DFT results

Crystal, Symmetry, System, Functional, Result
rock-salt SnTe, Fm-3m, +1.5% biaxial strain in the (0001) plane, GGA-PBE, E_strain 2.255 meV per atom; direction-averaged in-plane stress σ_ip (positive for tension) 0.831 GPa
Ge₂Si, "I4̄m2, #119", (001)-plane biaxial strain: -1%, DFT-LDA, E_strain 2.066 meV per atom; direction-averaged in-plane stress σ_ip (positive for tension) -1.517 GPa
Y4BiAsO4, C2/m, "-4.5% uniaxial strain along [010], other dimensions held", MACE-MPA-0 (machine-learned potential), E_strain 17.31 meV per atom; uniaxial stress (tension positive) -6.402 GPa
ordered FeSe₀.₅Te₀.₅, "P6̄m2, #187", uniaxially strained by +3% along [11̄00], SevenNet-l3i5 (machine-learned potential), E_strain 4.895 meV per atom; uniaxial stress (tension positive) 3.109 GPa